First-principles data

crystal  symmetry  system  theory  remark  result
cubic Cs2NaScH6  No. 225  neutral V_H defect, 40-atom cell, from the pure elements  SCAN+rVV10  doubtful: the cell isn't fully relaxed  energy of formation 1.34 eV
trigonal In5Ga3P4As4  No. 156  Sn_In defect (site 3 of 5), 1 in 15  r²SCAN  doubtful  substitution energy E_sub 1.19 eV
YScCS  R3m  (11-20) surface, 8.9 Å film  WC  -  density of states within about 0.2 eV of the Fermi energy 0.207 states/eV per atom
tetragonal K2VFCl4  No. 123  neutral v_V defect, 32-atom cell  r²SCAN  doubtful: the average over energy may be far from the value at the Fermi level itself, and can even change the other way  density of states within about 0.4 eV of the Fermi energy 0.380 states/eV per atom; spin polarisation near the Fermi level 57.35 %
Ca4AuGa3  Pmm2  -  HSE  -  density of states within about 0.4 eV of the Fermi energy 0.520 states/eV per atom
trigonal Mg3Ag2Ga4Al2  No. 164  -  r2SCAN+D4  doubtful: it includes the strain energy of another functional's geometry  heat of formation -0.08 eV atom⁻¹
vacancy-ordered double perovskite potassium hexachlorotitanate(IV)  -  (1 1 1)-oriented surface, 16.9 Å film  HISS  -  E_vac − E_VBM 8.27 eV
monoclinic SrCuMnTe3  No. 11  -  GGA-PBEsol  -  density of states within about 0.4 eV of the Fermi energy 0.449 states/eV per atom; spin polarisation near the Fermi level 63.55 %; maximum spin magnetic moment on a single atom 3.857 Bohr magnetons